Simulation summary

[In(H2O)6]³⁺(aq) + H3SiO4⁻(aq) ⇌ [In(H3SiO4)(H2O)5]²⁺(aq) + H2O, ligand, in any protonation state: silicate
functional: PBE0-D3(BJ)/SMD//B3LYP-D4 with 12 explicit outer waters
remark: the same calculation in ωB97M-V/SMD missed its lab check; the method's mean absolute error on like measurements is 2.2 log units
base-10 logarithm of the binding constant K at 25 °C: 4.9

aqueous reaction in which the HO2⁻ anion oxidizes the germanium–silicon bond of the SiGe model cluster GeH(SiH3)(OH)-SiH3, 3 additional explicit water molecules, 1 M etchant, stepwise oxidation
functional: r²SCAN-D4/SMD//B3LYP-D4
remark: this method missed its lab check; the vibrations don't confirm a saddle
Gibbs free energy of the first transition state (Si-O bond formation) relative to the separated reactants at 25 °C: 21.8 kJ/mol

pseudomorphic Cu/Zn(0001), 2-ML overlayer
functional: r²SCAN+rVV10
surface work function: 4.89 eV
shortest bond from the contact layer to a substrate Zn atom: 2.56 Å
Bader charge per atom in the first layer: -0.02 e
absolute Hirshfeld spin moment per atom of the top layer: 0.00 Bohr magnetons
εd − EF (top layer): -2.43 eV

baddeleyite (zirconium dioxide), point defect Cl_O, O site (3 × Zr, 2.05–2.16 Å), q = -1
functional: DFT-r2SCAN
remark: such values missed their lab check
O 1s binding energy shift relative to defect-free bulk in the initial-state approximation (single atom 2.6 Å from the defect centre): -0.26 eV
initial-state O 1s ΔBE referenced to the defect-free host (1 atom, distance to defect center 2.7 Å, algebraic minimum over 2 nonequivalent sites at that distance): -0.23 eV
O 1s BE shift vs. defect-free bulk in the initial-state approximation (single atom 2.7 Å from the defect centre, higher-valued of 2 environments at this distance): 0.00 eV
initial-state O 1s ΔBE referenced to the defect-free host (1 atom, distance to defect center 2.8 Å, algebraic minimum over 2 nonequivalent sites at that distance): -0.10 eV
O 1s BE shift vs. defect-free bulk in the initial-state approximation (single atom 2.8 Å from the defect centre, higher-valued of 2 environments at this distance): 0.03 eV
O 1s binding energy shift relative to defect-free bulk in the initial-state approximation (single atom 2.9 Å from the defect centre): -0.23 eV

gaseous YCl3(CO), name: carbonyltrichloroyttrium
functional: ωB97M-V//ωB97X-D3(BJ)
Cl 3p AO contribution to the ionized MO (vertical ionization): 100 %
rms radius of the hole orbital for vertical ionization: 2.6 Å

the reaction CH3NH2* → CH3* + NH2* on Al-terminated Al3Ti(110)
functional: r²SCAN+rVV10//rev-vdW-DF2
remark: not checked against measurements
reaction energy for separately adsorbed reactants and products: -0.56 eV

interstitial F at the Σ11 (113)[1-10] symmetric tilt grain boundary in L12 Al3Sc, 0.9 at/nm² of solute
functional: LAK + Landauer transport
remark: the same calculation in r2SCAN missed its lab check on pure metals' clean boundaries; may not be converged
change in specific resistance relative to the clean grain boundary: -0.18 fΩ m²
specific resistance: 1.60 fΩ m²
1 − T̄ (T̄ = mean electron transmission probability): 47.7 %
Landauer G/A: 0.2984 ×10¹⁵ S/m²

single F-for-Rh substitution 0.2 Å under the mixed Al–Rh termination of RhAl(110), F displaced from the lattice site after relaxation
functional: rev-vdW-DF2
vertical position of F above the clean surface's outermost atoms: 1.08 Å
F displacement from the ideal lattice site: 1.96 Å
nearest-neighbor F–Al distance: 1.90 Å
Bader charge of the fluorine atom: -0.95 e
maximum atomic displacement d_max in the host: 0.11 Å

loss of Cl⁻ from BCl2(OH) on gas-phase electron attachment to leave neutral BCl(OH)
functional: r²SCAN-D4//ωB97X-D3(BJ)
remark: not checked against measurements
thermochemical threshold at 0 K: 1.44 eV

amorphous Al2O3 surface with an OH density of 7.2 nm⁻², 2,2,6,6-tetramethyl-3,5-heptanedione (enol) adsorbed, 2.22 nm² periodic slab model
functional: transition-state theory on rev-vdW-DF2//r²SCAN+rVV10
remark: not checked against measurements; one patch of a glass that a learned potential made; the slab has a lower form
Arrhenius E_des for intact molecular desorption at 250 °C: 1.14 eV
decadic logarithm of the molecular desorption rate constant in s⁻¹ at 150 °C: 5.2
decadic logarithm of the molecular desorption rate constant in s⁻¹ at 250 °C: 7.8
decadic logarithm of the molecular desorption rate constant in s⁻¹ at 350 °C: 9.6
decadic logarithm of the molecular desorption rate constant in s⁻¹ at 450 °C: 10.8

reaction Al(dmap)(CH3)* → Al(CH3)* + dmap* on Al/Ni-terminated NiAl(110), dmap: 1-dimethylamino-2-propoxide
functional: rev-vdW-DF2
remark: this method missed its lab check; no saddle was found on the path
barrier along the proposed path, relative to the adsorbed reactant: 0.91 eV

gaseous Pd(CO)2
functional: PBE0-D3(BJ)
distance from the central Pd to the ligand C atom: 1.924 Å
intrinsic atomic orbital charge on the central Pd: 0.04 e
Q_Bader of the central Pd: 0.14 e